According to DFT (r2SCAN), the (111) Zr2Co2Zn surface in P4/mbm, tetragonal has a surface energy σ of 1.91 J/m^2. According to DFT (r2SCAN), the (-211) BaBi6V4O20 surface in P-1, triclinic (remark: may be polar) has a surface energy σ of 0.68 J/m^2. According to DFT (r2SCAN), the (101) Zn2SnS4 surface in I-42m, tetragonal has a surface energy σ of 0.38 J/m^2. At the DFT (r2SCAN) level, the (011) C54-TiSi2 surface shows a surface energy σ of 2.01 J/m^2. According to DFT (r2SCAN), the (210) SrSiO3 surface in Pm-3m, cubic has a surface energy σ of 0.59 J/m^2. At the DFT (r2SCAN) level, the (100) La2Au2Cd surface in P4/mbm, tetragonal shows a surface energy σ of 0.95 J/m^2. At the r2SCAN+rVV10 level, the (001) ZnCr2F12 surface in P-1, triclinic shows a surface energy σ of 0.14 J/m^2. According to DFT (r2SCAN), the (210) HfWN2 surface in P4/mmm, tetragonal (remark: perhaps lowered by a distortion) has a surface energy σ of 1.12 J/m^2. At the DFT (r2SCAN) level, the (210) MnFeCo2 surface in Fm-3m, cubic shows a surface energy σ of 2.66 J/m^2. According to DFT (r2SCAN), the (213) MoZnAl2 surface in I4/mmm, tetragonal has a surface energy σ of 2.13 J/m^2. At the DFT (r2SCAN) level, the (02-21) NdCo12B6 surface in R-3m, rhombohedral shows a surface energy σ of 2.40 J/m^2. According to DFT (r2SCAN), the (110) surface of Nb5Te4 in I4/m has a surface energy σ of 0.36 J/m^2. At the r2SCAN+rVV10 level, the (010) surface plane of kieserite (MgSO4·H2O) shows a surface energy σ of 0.82 J/m^2. According to DFT (r2SCAN), the (021) surface plane of cohenite (Fe3C) has a surface energy σ of 2.22 J/m^2. At the DFT (r2SCAN) level, the (130) BaCu4S4 surface in I4/m, tetragonal shows a surface energy σ of 0.37 J/m^2. According to r2SCAN+U, the (101) K2MnO3 surface in Cmcm, orthorhombic has a surface energy σ of 0.63 J/m^2. At the DFT (r2SCAN) level, the (110) SrZnSn2 surface in Cmcm, orthorhombic shows a surface energy σ of 0.50 J/m^2. At the r2SCAN+rVV10 level, the (210) orthorhombic MgSiN2 surface shows a surface energy σ of 2.44 J/m^2. According to r2SCAN+rVV10, the (11-20) surface of PaV3O6 in R3 has a surface energy σ of 1.75 J/m^2. According to DFT (r2SCAN), the (100) half-Heusler NbRuSb surface has a surface energy σ of 2.20 J/m^2. At the DFT (r2SCAN) level, the (0001) GeMoO2 surface in R-3m, rhombohedral shows a surface energy σ of 0.76 J/m^2. At the r2SCAN+rVV10 level, the (20-3) surface of TeBr in C2/m shows a surface energy σ of 0.19 J/m^2. According to DFT (r2SCAN), the (111) B2 MnNi surface has a surface energy σ of 2.27 J/m^2. According to DFT (r2SCAN), the (112) MnCoAl2 surface in I4/mmm, tetragonal has a surface energy σ of 1.71 J/m^2. At the r2SCAN+rVV10 level, the (10-1) C22H4O2F8 surface in P-1, triclinic shows a surface energy σ of 0.13 J/m^2. At the DFT (r2SCAN) level, the (10-11) Co4AlGe3 surface in R3, rhombohedral shows a surface energy σ of 1.49 J/m^2. According to DFT (r2SCAN), the (101) Ti5Co surface in Cmcm, orthorhombic (no spin) has a surface energy σ of 1.91 J/m^2. At the DFT (r2SCAN) level, the (001) perovskite YScO3 surface shows a surface energy σ of 1.50 J/m^2. According to DFT (r2SCAN), the (110) Y3PbC surface in Pm-3m, cubic has a surface energy σ of 1.26 J/m^2. According to DFT (r2SCAN), the (001) Pt7InSi2 surface in I4/mmm, tetragonal has a surface energy σ of 1.61 J/m^2. At the DFT (r2SCAN) level, the (001) FeCoPd6 surface in P4/mmm, tetragonal shows a surface energy σ of 1.69 J/m^2. At the r2SCAN+rVV10 level, the (011) surface of POBr3 in Pnma shows a surface energy σ of 0.15 J/m^2.